Computed values

crystal; symmetry; case; method; result
AlCuSSe; Cc; electrons; HSE06 + SOC; "peak thermoelectric power factor per relaxation time at 300 K for a thermopower magnitude of 100 μV/K or more 1.8 ×10¹⁰ W/(m K² s); peak thermoelectric power factor per relaxation time at 600 K for a thermopower magnitude of 100 μV/K or more 20 ×10¹⁰ W/(m K² s)"
InLa5S8; I-4; -; r2SCAN meta-GGA; "maximum phonon frequency 296 cm^-1; maximum ω_LO(Γ) 296 cm^-1; average phonon frequency 157 cm^-1; first-moment Debye temperature 301 K; width of the largest phonon bandgap 0 cm^-1; zero-point vibrational energy (ZPVE) 29.2 meV/atom"